Computed values

CO on Ir(111) with 3.9 preadsorbed C atoms per nm², slab area 1.03 × 10⁻¹⁴ cm² per cell; rev-vdW-DF2 (remark: the search may have missed a lower arrangement of the layer); shortest C–Ir bond length between adsorbate and surface 1.85 angstrom; d_C–O of the adsorbed species 1.15 angstrom